{"formula": "wurtzite AlN", "case": "aluminum-site palladium (PdAl), charge -2, spin 1/2, about Cs symmetry, nucleus: Pd with 4 N at 2.15 to 2.31 Å, part of the defect and with the most spin", "xc": "HSE06", "remark": "transition-metal guests' couplings missed their lab check; the orbital term is left out, and may be large", "isotropic ¹⁰⁵Pd hyperfine coupling a [MHz]": 79.5, "anisotropic hyperfine parameter b for ¹⁰⁵Pd (A∥ = a + 2b) [MHz]": -39.2}